First-principles data

At the scalar-relativistic r2SCAN level, an isolated Mg⁰–Si⁰ atom pair (lowest electronic state found) shows a relative energy E_rel of the second-lowest vs. the lowest electronic configuration found at 1.5 Å of 0.02 eV, a relative energy E_rel of the second-lowest vs. the lowest electronic configuration found at 1.6 Å of 0.30 eV, a relative energy E_rel of the second-lowest vs. the lowest electronic configuration found at 1.8 Å of 0.89 eV, a relative energy E_rel of the second-lowest vs. the lowest electronic configuration found at 2.2 Å of 0.94 eV and a relative energy E_rel of the second-lowest vs. the lowest electronic configuration found at 2.4 Å of 0.90 eV.